Simulation summary

tetragonal Cu2SrGeS4 (I-42m, No. 121) by HSE06 => net magnetic moment μ 0.0 Bohr magnetons per atom
cubic Os2Sc (Fd-3m, No. 227) by r2SCAN+rVV10 => formation enthalpy -0.3 eV per atom
tetragonal MgAg2GeO4 (I-4, No. 82), Cu interstitial by a hydrogen-like model (on r2SCAN's band mass) (remark: a hydrogen-like estimate) => donor level below the CBM (HSE06) 0.05 eV
tetragonal AgCu7 (P4/mmm, No. 123) by r2SCAN => G 47 GPa, modulus of elasticity in tension 129 GPa
orthorhombic Pm4TlTe3 (Cmmm, No. 65) by r2SCAN+rVV10 => elongation of the equilibrium crystal shape 1.05, flatness of the equilibrium crystal shape 1.004, area-averaged γ of the equilibrium crystal shape (ECS) 0.70 J m-2, formation energy of a 5 nm nanoparticle -1.231 eV per atom, particle sphericity from the Wulff construction 0.81
orthorhombic Ca2GeO4 (Pbam, No. 55) by HSE06 => calculated lowest direct bandgap 4.75 eV, calculated band gap with SOC 4.62 eV, crystal density 4.37 g/cc, energy relative to the most stable decomposition products 159 meV atom⁻¹ [experiment: Ca2GeO4 (γ, olivine type, Pnma): density = 3.53 g/cm³]
trigonal PtS2 (P-3m1, No. 164) by HSE06 with spin-orbit coupling => calculated E_gap 0.7 eV [experiment: band gap = 0.95 eV (layer-type structure)]
rhombohedral Sc2Zn2O5 (R3m, No. 160) by r2SCAN => G 56 GPa, modulus of elasticity in tension 150 GPa
tetragonal SnNi2Pu2 (P4/mbm, No. 127) by r2SCAN+rVV10 => formation enthalpy -0.4 eV per atom
trigonal Pt5Pa (P-3m1, No. 164), nonmagnetic calculation by r2SCAN => formation enthalpy -0.7 eV per atom
tetragonal Nb3Ge (P4_2/n, No. 86), (120) surface by r2SCAN+rVV10 => γ_surf 2.5 J m-2
tetragonal Al2SbAs (I-42d, No. 122) by derived from a search for surface states (r2SCAN+rVV10) (remark: may differ on a face or cut of like energy) => surface-to-bulk band gap ratio (semilocal DFT) 70 %
Sc2NiSi3 (P6/mmm) by r2SCAN => crystal density 3.97 g/cc, energy relative to the most stable decomposition products 38 meV atom⁻¹, cohesive energy of the solid 5.22 eV per atom, Fermi-level density of states 0.40 per eV per atom
luzonite AlGa3As4 (P-43m, No. 215) by r2SCAN => high-frequency dielectric constant ε_∞ (r2SCAN) 10.69
rhombohedral Ac2Ge2Te (R-3m, No. 166) by HSE06 => calculated E_gap 0.0 eV
monoclinic Ac5Te7 (C2/m, No. 12), (20-3) surface by r2SCAN+rVV10 => work function φ 3.7 eV
tetragonal Ti3SrN (P4/mmm, No. 123) by r2SCAN => maximum local magnetic moment 1.03 μB, μ_0M_s 0.00 T, magnitude of the spin polarisation P at the Fermi energy 0.00 %, ferromagnetic stabilization energy relative to the lowest competing magnetic order -52 meV per magnetic atom
Sc2Ir5BeB2 (P4/mbm), (110) surface by r2SCAN => work function φ 4.3 eV
Ti3NbAl2 (P-3m1) by r2SCAN => incompressibility 130 GPa
rhombohedral BiNd3O6 (R-3, No. 148) by r2SCAN (remark: 4f moments left out) => net magnetic moment μ 0.0 Bohr magnetons per atom
TiV2C3 (C2/m), (131) surface by r2SCAN => work function φ 4.0 eV
monoclinic FeTi2Si2 (C2/m, No. 12), (010) surface, slab: large by r2SCAN => Cl adsorption energy (r2SCAN) -3.04 eV, ΔE_OH* (r2SCAN) -2.73 eV, E_ads(Cl) − E_ads(OH) (r²SCAN) -0.303 eV
Ca3GaO (Pm-3m) by r2SCAN+rVV10 => net magnetic moment μ 0.0 Bohr magnetons per atom
tetragonal Sn2TiO6 (P-42_1m, No. 113) by HSE06 => calculated E_gap 3.7 eV
orthorhombic Ta2BaO6 (Pmma, No. 51), element: Li by HSE06 => avg. E_bind per interstitial Li atom 0.04 eV, average lithium insertion voltage 0.04 V, volume expansion upon Li insertion 3.4 %, calculated bandgap of the Li-filled structure 0.00 eV
triclinic BiCdSb (P1, No. 1), neutral Cd vacancy defect, Cd-rich chemical potentials by r2SCAN+rVV10 => E_form 0.4 eV
orthorhombic Nb2TaC3 (Immm, No. 71), (105) surface by r2SCAN => γ_surf 2.0 J m-2
monoclinic RuMgCe (C2/m, No. 12), (310) surface by the study of adsorption in the RPA (on RPBE's orbitals and structures) => ΔE_RPA(top − best non-top site) for CO 0.25 eV
monoclinic NiHf4Ge4 (C2/m, No. 12), (20-1) surface, nonmagnetic calculation by r2SCAN => work function φ 4.3 eV
trigonal Zr36N (P-3m1, No. 164), nonmagnetic calculation by r2SCAN => formation enthalpy -0.1 eV per atom
Cs3(SH)S (P21/c) by HSE06 => calculated E_gap 2.8 eV
monoclinic NiHf3Ge3 (C2/m, No. 12), (20-1) surface by the study of adsorption in HSE06 (starting from r2SCAN's structures) => HSE06-calculated hydrogen adsorption energy ΔE_H -0.98 eV, HSE06-calculated sulfur adsorption energy ΔE_S -2.50 eV, E_ads(H) − E_ads(S) (HSE06) 1.52 eV